Simulation summary

Crystal & Symmetry & Method & Remark & ΔH$_{mix}$ relative to SmN (Fm$\bar{3}$m) and LaN (Fm$\bar{3}$m) [meV atom⁻¹] \\
\hline
La$_{3}$N$_{4}$Sm & No. 221 & MACE-MPA-0 (machine-learned potential) & doubtful: the cell and its end members may not have kept one structure & 21.17 \\